Calculated properties

CH3OH* dissociation to CH2OH* and H* on the Ir(111) surface with 1.9 preadsorbed EtCp ligands per nm² (1.61 nm² cell) was studied in rev-vdW-DF2 (remark: not checked against measurements), where its energy of reaction with all species adsorbed separately equals -0.02 eV.
the elementary step cyclo[CH2CH2CH2CH2CH2]* → cyclo[CH2CH2CH2CH2CH]* + H* on the Rh(100) surface was studied in rev-vdW-DF2 (remark: not checked against measurements), where its energy of reaction with all species adsorbed separately equals -0.10 eV.
Al(CH3CH(CH2)CH3)Cl(ads) → AlCl(ads) + CH3CH(CH2)CH3(ads) on D0₂₃ ZrAl3(110) (Al-terminated) was studied in optB88-vdW//rev-vdW-DF2 (remark: this method puts whole depositions too far uphill), where its energy of reaction with all species adsorbed separately equals 0.43 eV.
Within optB88-vdW//rev-vdW-DF2, the reaction Al(EtCp)Cl* → Al(EtCp)* + Cl* on Al-terminated Ni2Al3(10-11) (remark: this method puts whole depositions too far uphill) is found to have an energy of reaction with all species adsorbed separately of -0.20 eV.